DFT-r2SCAN gives a carbon interstitial defect neighboring a fluorine interstitial defect in silicon (remark: at or just beyond a band edge in HSE06) a (2+/0) CTL above the VBM of -0.28 eV.

r²SCAN+U gives barium manganese oxide (Ba₄Mn₃O₁₀) (Cmce, #64) a nearest-neighbour Mn–O distance of 1.81 Å and a nearest-neighbour Ba–O distance of 2.63 Å.

DFT-HSE06 gives a chromium-for-magnesium substitution in barium magnesium oxide (BaMgO₂) (Cmcm, #63) a (0/-) CTL above the VBM of 4.15 eV and a (0/-) CTL below the CBM of 0.54 eV.

r²SCAN+rVV10 with HSE06 band edges gives a fluorine-for-selenium substitution in ordered Mg₀.₅Cd₀.₅Te₀.₂₅Se₀.₇₅ (C2, #5) (on the 4c site with fractional coordinates (0.25, 0.24, 0.26)) an emission bandwidth at 300 K for hole capture by a center of charge -1 of 0.39 eV.

r²SCAN with HSE06 band edges gives a missing gallium atom in magnesium scandium gallium oxide (MgScGaO₄) (Imma, #74) (defect formation energy minimized over growth conditions) a defect formation energy at mid-gap of 4.49 eV.

DFT-r2SCAN predicts that the (001) surface of SrCaSi (Pnma) (ending in Sr over Si, from the bulk band edges) has an ionization potential of 2.49 eV.

DFT-r2SCAN predicts that the Ti₂Fe₂RhIrAl₂ (101) surface (P4̄m2, #115) (terminated by 2 Ti, with RhIr beneath, from the bulk band edges) has an electron affinity χ of 2.83 eV.

DFT-HSE06 predicts that the (110) surface of zinc beryllium oxide (Zn₂BeO₃) (Imm2, #44) (terminated by a half-occupied layer of O, with Zn beneath, from the bulk band edges) has an ionization potential of 6.59 eV.

r²SCAN with HSE06 band edges predicts that a nickel-for-yttrium substitution in tetragonal yttrium phosphate has a zero-phonon line for hole capture in charge state -2 of 5.54 eV, a relaxation energy for hole capture in charge state -2 of 1.42 eV, a mean phonon energy E_ph for capture of a hole by the -2 charge state of 60 meV, a classical barrier for nonradiative hole capture in charge state -2 of 3.00 eV, an emission maximum assuming radiative hole capture by a center of charge -2 of 4.12 eV and an emission bandwidth at 300 K for hole capture by a center of charge -2 of 0.76 eV.

DFT-HSE06 predicts that a missing tellurium atom in ordered AgAlTe₀.₅Se₁.₅ (C2, #5) has a (2+/0) CTL above the VBM of 0.82 eV, a (2+/0) CTL below the CBM of 1.38 eV, a (0/-) CTL above the VBM of 1.55 eV, a (0/-) CTL below the CBM of 0.64 eV, a (-/2-) CTL above the VBM of 2.07 eV and a (-/2-) CTL below the CBM of 0.12 eV.

r²SCAN with HSE06 band edges predicts that a beryllium-for-boron substitution in Ca₃SbBO₃ (P6₃/mmc, #194) (remark: further charges may be stable) has a (0/-) CTL above the VBM of 0.47 eV and a (0/-) CTL below the CBM of 2.42 eV.

r²SCAN+rVV10 predicts that the (100) surface of suredaite (PbSnS₃) (Pb-terminated, with S (out of SnS), S, Sn (out of SnS), S, Pb and S beneath, from the bulk band edges) has an electron affinity χ of 3.18 eV.

DFT-r2SCAN gives the (101) surface of gadolinium ruthenium phosphide (GdRu₂P₂) (I4/mmm, #139) (P-terminated, with Ru beneath) a sphere-integrated magnetisation of the outermost gadolinium atoms of 7.06 μ_B.

DFT-r2SCAN predicts that the yttrium scandate (101̄1) surface (R3̄, #148) (O-terminated, with Sc beneath) has a γ_surf of 1.57 J m-2.

DFT-HSE06 predicts that the strontium nitrate (100) surface (Pa3̄, #205) (terminated by 2 O, with N, O, Sr, O, N and O beneath, from the bulk band edges) has an ionization potential of 9.64 eV.

DFT-r2SCAN gives a small hole polaron in barium strontium tungsten oxide (Ba₂SrWO₆) (R3̄, #148) an energy gain of the trapped state over the delocalized state of 0.90 eV, a level position above the VBM of 2.44 eV and a distortion energy E_dist of 1.54 eV.

DFT-r2SCAN gives the (103) surface of strontium iridium germanide (SrIr₂Ge₂) (I4/mmm, #139) (Ir-terminated, with Ge beneath) a work function of 3.94 eV.

r²SCAN with HSE06 band edges predicts that a tantalum-for-molybdenum substitution in BaMo₄O₈(PO₄)₂ (I4̄2m, #121) has a number of singly occupied orbitals in the +1 charge state of 0.00, a number of singly occupied orbitals in the 0 charge state of 1 and a number of singly occupied orbitals in the -1 charge state of 0.00.

DFT-r2SCAN gives the (101̄0) surface of Sm-Mg-Pd compound SmMgPd (P6̄2m, #189) (Sm-terminated, with Pd beneath) a change in distance of the outermost Sm atoms from the slab midplane on relaxation of -0.20 Å.

DFT-r2SCAN gives the Mg₆GeO₈ (100) surface (Fm3̄m, #225) (O-terminated, with Mg₄O₂ beneath, from the bulk band edges) an electron affinity χ of 0.84 eV.

DFT-HSE06 gives Li on Ga's site next to Mn on Ga's site in wurtzite GaN (P63mc) (remark: another spin is within 0.1 eV) a total spin moment for q = +1 of 1 μ_B.

r²SCAN+rVV10 with HSE06 band edges predicts that N on Se's site in SiSeS (P21/c) (remark: further charges may be stable) has a PL band width W(300 K) for electron capture by the 0 state of 0.46 eV.

r²SCAN with HSE06 band edges predicts that an oxygen interstitial in polonium dioxide (Fm3̄m, #225) (remark: further charges may be stable) has a (4+/2-) CTL above the VBM of 0.72 eV and a (4+/2-) CTL below the CBM of 1.87 eV.

DFT-r2SCAN predicts that a lutetium-for-hafnium substitution neighboring a nitrogen-for-oxygen substitution in monoclinic hafnium oxide (P2₁/c, #14) (remark: the host may rearrange around Lu_Hf–N_O(+2); the host may rearrange around Lu_Hf–N_O(+1)) has a (2+/+) CTL above the VBM of 0.76 eV.